First-principles data

According to r2SCAN+D4, orthorhombic CsNS (space group Amm2) has a calculated E_g of 0.00 eV.
At the HSE06@PBE level, monoclinic Al3InN4 (space group C2/m) shows a calculated smallest valence-to-conduction band gap at the same k-point of 3.049 eV.
At the SevenNet-l3i5 (machine-learned potential) level, PdNi2 (space group Immm) shows a ΔE_f of 0.03 eV/atom.
At the PET-OMAD-S (machine-learned potential) level, trigonal GaInN2 (space group P3m1) shows a lowest ω_opt(Γ) (< 0 if imaginary) of 100.3 1/cm.